{"formula": "tetragonal RbAg₂PS₄", "sg": "I4̄2m, #121", "xc": "HSEsol", "net magnetic moment [μB per atom]": 0.0}
{"formula": "rhombohedral W₈Os₂C₇", "sg": "R3̄m, #166", "xc": "DFT-r2SCAN", "volume [Å³ per atom]": 11}